First-principles data

Within mBEEF, Au2 Bi2 Cs1 K2 Rb1 (space group Pm) is found to have a mixing enthalpy with respect to Pm CsK3Au2Bi2 and Pm CsRb3Au2Bi2 of 5.910 meV per atom. Within DFT (PBEsol), Cs3 Rb1 Se2 (space group P-4m2) is found to have a V/N of 46.2 Å³/atom. Cu1 Mg1 Sc2 (space group P4/mmm) was studied in DFT-LDA, where its V/N equals 19.1 Å³/atom. Within PET-OMat-S (machine-learned potential), Ga1 Pt2 Ti3 (space group P4/mmm) is found to have a formation energy from the elements of -0.76 eV per atom.